[r²SCAN] trigonal Nb3V8Al (space group P3m1, No. 156), Ta incorporated on the vanadium sublattice (site 2 of 4), 1/24 substitution: lattice parameter a = 5.026 angstrom, c-axis length = 8.222 angstrom, avg. dopant–NN distance (6 neighbors) = 2.596 angstrom, change in average atomic volume = 0.988 %
[r²SCAN] cubic K2LiCrF6 (space group Fm-3m, No. 225), Zn incorporated on the Cr sublattice, 1/4 substitution: lattice parameter a = 7.946 angstrom, avg. dopant–NN distance (6 neighbors) = 2.040 angstrom, change in average atomic volume = 0.752 %
[r²SCAN] cubic PdAl2 (space group Fm-3m, No. 225), Ca incorporated on the Pd sublattice, Ca doping level: 12.5%: lattice parameter a = 6.071 angstrom, avg. dopant–NN distance (8 neighbors) = 3.315 angstrom, change in average atomic volume = 8.826 %
[r²SCAN+D3(BJ)] tetragonal BeSe (space group P4/nmm, No. 129): lattice parameter a = 3.621 angstrom, c-axis length = 5.620 angstrom